Computed values

Crystal	Symmetry	Functional	Remark	Energy of mixing from LiAlGe and LiAlSi in the F-43m structure [meV/atom]
Li2Al2SiGe	P-4m2	PBE0	doubtful: it includes the strain energy of another functional's geometry	0.101